Calculated properties

Compound	System	Functional	Remark	Result
amorphous InGaZnO_x (In/Ga/Zn molar ratio 5/1/3)	O atom (bonded to 3 In and 1 Zn at 2.01 to 2.44 Å), melt-quench model no. 3, without defects	HSE06 on r2SCAN geometries	such values missed their lab check; a learned potential made the glass	¹⁷O QCC (C_Q) -2.69 MHz
InGaZnO₄ (amorphous)	O atom (bonded to 2 In, 1 Ga and 1 Zn; to 1 In, 1 Ga and 1 Zn without the defect; 3.64 Å from the defect) at an O vacancy holding one H (charge -1; as H on metal; the missing O was bonded to 1 In, 1 Ga and 2 Zn; nearest metals Ga at 1.7 Å, Zn at 2.0 Å, Zn at 2.4 Å, In at 3.1 Å and Ga at 3.2 Å)	r2SCAN	such values missed their lab check; a learned potential made the glass; it may ionize in a larger cell; metals trap two of the electrons, and in HSE06 such forms are almost never as stable as charge +1	¹⁷O QCC (C_Q) 2.90 MHz; ηQ 0.81
amorphous InGaO_x (In/Ga = 1/2)	O atom (bonded to 1 In and 2 Ga; 3.11 Å from the defect) at interstitial H (charge +1; as a hydroxyl; nearest metals Ga at 2.4 Å, Ga at 2.4 Å, Ga at 2.7 Å, Ga at 2.8 Å and Ga at 3.0 Å)	LAK on r2SCAN geometries	such values missed their lab check; a learned potential made the glass; includes a lasting rearrangement of the glass	¹⁷O QCC (C_Q) 6.07 MHz
amorphous In-Ga-Zn oxide (In:Ga:Zn = 2:2:1)	O atom (bonded to 1 In, 2 Ga and 1 Zn at 1.87 to 2.22 Å), defect-free, quenched sample 5	HSE06 on r2SCAN geometries	such values missed their lab check; a learned potential made the glass	¹⁷O QCC (C_Q) -2.24 MHz
amorphous GaZnO_x (Ga/Zn = 5/1)	O atom (bonded to 3 Ga at 1.86 to 1.91 Å), melt-quench model no. 2, without defects	LAK on r2SCAN geometries	such values missed their lab check; a learned potential made the glass	¹⁷O QCC (C_Q) 5.36 MHz
amorphous InGaZnO_x (In/Ga/Zn molar ratio 1/1/4)	O atom (bonded to 1 Ga and 2 Zn; 2.91 Å from the defect) at an O vacancy holding one H (charge -1; as H on metal; the missing O was bonded to 4 Zn; nearest metals Zn at 1.1 Å, Zn at 1.6 Å, Zn at 2.2 Å, Zn at 3.2 Å and Zn at 3.3 Å)	LAK on r2SCAN geometries	such values missed their lab check; a learned potential made the glass; metals trap two of the electrons, and in HSE06 such forms are almost never as stable as charge +1; includes a lasting rearrangement of the glass	¹⁷O QCC (C_Q) -4.51 MHz
amorphous In-Zn oxide (In:Zn = 1:5)	O atom (bonded to 1 In and 3 Zn; 3.26 Å from the defect) at interstitial H (charge +1; as a hydroxyl; nearest metals Zn at 2.4 Å, Zn at 2.5 Å, Zn at 2.5 Å, Zn at 2.6 Å and Zn at 2.7 Å)	HSE06 on r2SCAN geometries	such values missed their lab check; a learned potential made the glass; includes a lasting rearrangement of the glass; the sign means little, as η is near 1	¹⁷O QCC (C_Q) 2.56 MHz
amorphous In-Ga-Zn oxide (In:Ga:Zn = 1:3:2)	O atom (bonded to 2 Ga and 1 Zn; 3.02 Å from the defect) at an O vacancy (charge 0; the missing O was bonded to 2 Ga and 1 Zn; nearest metals Ga at 1.6 Å, Ga at 1.7 Å, Zn at 1.8 Å, Ga at 3.7 Å and Zn at 3.9 Å)	r2SCAN	such values missed their lab check; a learned potential made the glass	¹⁷O QCC (C_Q) 5.09 MHz; ηQ 0.50